First-principles data

Calculations on a Ga atom (neighbours O at 1.79, 1.80, 1.89 and 1.93 Å; nearest metal In at 3.04 Å) in amorphous InGaZnO4 of low density (5.53 g/cm³) (defect-free, quenched sample 5) with r2SCAN ΔSCF (remark: not checked against measurements; a learned potential made the glass) yield a Ga 2p core-level binding energy shift relative to the Ga average in the defect-free film of 0.50 eV.

Calculations on a Ga atom (neighbours O at 1.86, 1.88 and 1.90 Å; H at 1.56 Å; nearest metal Ga at 2.90 Å; 1.56 Å from the defect) at an O vacancy holding two H (charge 0; as two H on metals; the missing O was bonded to 3 Ga; nearest metals Ga at 1.7 Å, Ga at 1.9 Å, Ga at 2.1 Å, Ga at 2.9 Å and Ga at 3.2 Å) in non-crystalline Ga2O3 with HSE06 ΔSCF on r2SCAN geometries (remark: not checked against measurements; a learned potential made the glass) yield a Ga 2p core-level binding energy shift relative to the Ga average in the defect-free film of 0.45 eV.